Calculated properties

1. CSiV₂ (P6₃/mmc, no. 194), neutral missing Si atom (Va_Si): r²SCAN with the RPA's correction RPA-corrected silicon vacancy formation energy 1.15 eV